DFT results

Compound; Case; Method; Remark; E_abs for hole photoemission to the valence band from q = +2 (vertical) [eV]
monoclinic hafnia; Al–vacancy complex (Al_Hf–V_O), O site with Hf coordination number 3 and average bond distance 2.08 Å, supercell moment 1 μB for charge +2, 0 μB for charge +1, metastable atomic arrangement for charge +1; DD-r²SCAN; "the host also self-traps holes; such values missed their lab check"; 2.80